First-principles data

Task: estimate the HSE06+D3(BJ) result for C2Cl16Si6 [P-1] (at 3 GPa).
Answer: min. optical phonon freq. at Γ (imag. as negative) 39.28 cm^-1

Task: estimate the MACE-MPA-0+D3(BJ) (machine-learned potential) result for C3H20Cl2N2O5Pt [P-1] (at 1.5 GPa).
Answer: min. optical phonon freq. at Γ (imag. as negative) -97.17 cm^-1

Task: estimate the GGA-PBEsol result for BaCa2Al [Cmcm].
Answer: min. optical phonon freq. at Γ (imag. as negative) 49.66 cm^-1

Q: What does SevenNet-l3i5 (machine-learned potential) give for Nb4VRu5 [P4/mmm]?
A: The min. optical phonon freq. at Γ (imag. as negative) is -85.01 cm^-1.